Computed values

With DFT-LDA, we obtain for ordered PdSe₀.₇₅S₁.₂₅ [P3m1] (remark: doubtful: it includes the strain energy of another functional's geometry) a mixing energy relative to PdSe₂ and PdS₂ in the P3̄m1 structure of 2.201 meV/atom.